Mg5S4Te (space group I-4m2), -1% biaxial strain in the (001) plane / GGA-PBEsol / energy relative to the unstrained cell 0.620 meV/atom / mean in-plane stress, positive in tension -0.414 GPa